First-principles data

monoclinic HfO2 [#14], yttrium substituting for hafnium (Y_Hf), charge 0, spin 1/2, about C1 symmetry, nucleus: Hf with 7 O at 2.04 to 2.22 Å, 2.14 Å from the atom with the most spin, mean of 2 alike / r2SCAN on HSE06 geometries (remark: a lower, rearranged state exists; the isotropic part lacks core polarization) / Hf-177 isotropic HFCC -16.5 MHz / b(¹⁷⁷Hf) in A∥ = a + 2b -0.58 MHz
amorphous SiO2 with 4.1 OH per nm², reaction O-H* + HfCl4 → O-HfCl3* + HCl at a full inhibitor layer of 2,2,6,6-tetramethyl-3,5-heptanedione (enol) (bound by Hthd + OH* → C11H19O2* + H2O; 1.4 per nm²), less one molecule per cell,, 1.45 nm² cell, gas at 10 Pa / transition-state theory on r2SCAN+rVV10 (remark: not checked against measurements; one patch of a glass that a learned potential made; the slab has a lower form; with estimated vibrations) / log10(net TOF / s⁻¹) at 150 °C, without competing reactions 4.2 / log10(net TOF / s⁻¹) at 250 °C, without competing reactions 4.1 / log10(net TOF / s⁻¹) at 350 °C, without competing reactions 4.1
amorphous InGaZnO4 of low density (5.53 g/cm³), In atom (bonded to 6 O at 2.11 to 2.32 Å) (the lower in coupling of 2 such), defect-free, quenched sample 5 / DFT (r2SCAN) (remark: such values missed their lab check, which had only other elements; a learned potential made the glass) / ¹¹⁵In NQCC (C_Q) -220 MHz / electric-field-gradient (EFG) asymmetry η 0.56
wurtzite AlN co-doped with Mg (16.7% of cation sites) and Ti (16.7% of cation sites), (0001)-oriented film at +2% biaxial strain, single Al32Mg8Ti8N48 special quasirandom structure / DFT (LDA) (remark: not checked against measurements) / √(C33^D/ρ) 8.47 km/s
Ru(0001) with Mn in a quarter of its top layer / DFT-PBEsol (remark: the added element's arrangement is assumed) / d-band center of surface-layer Mn relative to the Fermi level -0.55 eV / d-band center of surface-layer Ru relative to the Fermi level -1.44 eV
Si(110), with one H on each top Si atom, after replacing 7.2 H per nm² by F, 1.25 nm² cell / r2SCAN+rVV10 / number of broken back bonds per cell 0.0
Mo [#229], Mo-site Y at the energy barrier top for 1/2[1-11] shear on (110) / DFT (r2SCAN) (remark: not checked against measurements) / ΔE_seg (site adjacent to the fault plane, nearest position, negative = segregation favored) -0.761 eV / Δγ per 1% of sites (dilute random solution estimate) -30.1 mJ/m²